Task: estimate the Stillinger-Weber (force field) result for zinc blende HgSe (space group F4̄3m) (+4.5% biaxial strain in the (001) plane, other dimensions held).
Answer: strain energy Es 37.24 meV/atom and average in-plane stress (tensile positive) 4.345 GPa

Q: What does SCAN give for Ru₂Ni (space group P4/nmm)?
A: The D(E) averaged from about 0.2 eV below to about 0.2 eV above EF is 1.238 states/eV per atom.

Task: estimate the DFT-PBEsol result for Ni₄Ag₅Sn₃ (space group P3m1) (on the lattice of Ni4Cu5Sn3).
Answer: D(E) averaged from about 0.4 eV below to about 0.4 eV above EF 0.412 states/eV per atom

Task: estimate the DFT-PBEsol result for CuGaSe₂ (space group P4/mmm) (-3% uniaxial strain along [001]).
Answer: D(E) averaged from about 0.2 eV below to about 0.2 eV above EF 0.390 states/eV per atom, average electron speed at the Fermi level 7.556 10⁵ m/s and strain energy Es 11.09 meV/atom